First-principles data

HSE06 gives interstitial Ni (Ni$_\text{i}$) in cubic gallium monoarsenide (neutral) a distance between Ni and its 3 nearest As neighbours of 2.39 angstrom, a stretching force constant between nickel and each of its 3 nearest arsenic atoms of 3.2 eV/Å², a distance between Ni and its 3 nearest Ga neighbours of 2.41 angstrom and a stretching force constant between nickel and each of its 3 nearest gallium atoms of 2.8 eV/Å².